{"formula": "(101) face of α-cristobalite SiO2 carrying 4.9 NH2 per nm²", "case": "etch step (*O)3SiF + HF(g) → (*O)2SiF2 + *OH (HF breaking the Si-O back bond, with a neighbouring group of the surface as the proton's relay), 1.63 nm² supercell", "xc": "transition-state theory on HSE06-D3(BJ)//r2SCAN+rVV10 with a CCSD(T) cluster correction", "remark": "r2SCAN+rVV10 missed its lab check on barriers; the surface is metastable, as it has a lower form", "log10 of the reaction rate per free site in s⁻¹ from the gas phase at 1 Torr and 25 °C": -10.4, "log10 of the reaction rate per free site in s⁻¹ from the gas phase at 1 Torr and 250 °C": -5.0, "log10 of the reaction rate per free site in s⁻¹ from the gas phase at 1 Torr and 600 °C": -2.1, "base-10 logarithm of the first-order rate constant in s⁻¹ for reaction of the adsorbed reactant at 25 °C": -9.9, "base-10 logarithm of the first-order rate constant in s⁻¹ for reaction of the adsorbed reactant at 250 °C": -0.4, "base-10 logarithm of the first-order rate constant in s⁻¹ for reaction of the adsorbed reactant at 600 °C": 4.6}